DFT results

formula & system & theory & remark & heat of reaction at 298 K (ΔH) [eV] \\
\hline
reaction Ru(cymene)(tmm)(g) + 2 CH3OH(g) → Ru(s) + 7 C2H4(g) + 2 CO(g) & cymene: p-cymene, tmm: trimethylenemethane & ωB97M-V with measured sublimation enthalpies & this method missed its lab check & 3.62 \\
reaction Mo(PhMe)2(g) + 14 H2O2(g) → Mo(s) + 14 CO2(g) + 22 H2(g) & - & ωB97M(2) with measured sublimation enthalpies & the same calculation in ωB97M-V missed its lab check & -39.80 \\